Computed values

compound & space group & system & method & ΔV on adding one He atom [Å³] & net cell magnetic moment change ΔM for one added He atom [Bohr magnetons] \\
\hline
Zr$_{4}$SiC$_{3}$ & P6$_{3}$/mmc, hexagonal & helium in an interstitial position (He$_\text{i}$) & DFT-r2SCAN & 6.6 & 0.00 \\